Calculated properties

Calculations on an O atom (bonded to 1 In, 2 Ga and 1 Zn; 3.08 Å from the defect) at an O vacancy (charge 0; the missing O was bonded to 2 In and 1 Ga; nearest metals Ga at 1.6 Å, In at 1.7 Å, In at 2.5 Å, In at 3.5 Å and In at 3.5 Å) in amorphous InGaZnO4 (cooled at 270 K/ps) with r2SCAN (remark: not checked against measurements; a learned potential made the glass; with the core hole its sign may differ) yield an initial-state O 1s core-level shift (CLS) from the mean O binding energy in the defect-free film of 0.38 eV and an initial-state contribution to the O 1s binding energy shift, referenced to the same atom with no defect present of -0.20 eV.